{"compound": "Ti-doped Rh Σ5 (210)[001] symmetric tilt grain boundary (fcc)", "system": "on a Rh site at a distance of 2.8 Å from the grain boundary plane, 1 solute atom per 0.81 nm² of boundary", "method": "DFT (r2SCAN)", "remark": "this method missed its lab check", "E_seg vs. substitutional solute in bulk Rh (E_seg < 0: segregation favored) [eV]": -0.07}